{"compound": "gas-phase reaction SnH3(vinyl) → SnH4 + C2H2", "method": "CCSD(T)//PBE0-D3(BJ)", "remark": "not checked against measurements", "activation enthalpy at 298 K (one step) [kJ/mol]": 357.0}
{"compound": "6-atom W cluster on bare CoSi2(111), ending in a Si-Co-Si trilayer", "system": "lowest form found, unreacted with the surface", "method": "r²SCAN+rVV10", "remark": "this method missed its lab check; rests on an intact structure that is metastable against reacting with the surface", "binding energy per atom against isolated adatoms (positive if bound) [eV]": -0.89, "energy to detach one atom as an isolated adatom [eV]": -1.12, "energy per atom relative to the bulk metal [eV]": 1.51, "binding energy per atom against free atoms (positive if bound) [eV]": 6.84, "energy to split into adsorbed clusters of 4 and 2 atoms [eV]": -0.05, "energy to split into adsorbed clusters of 3 and 3 atoms [eV]": 0.30}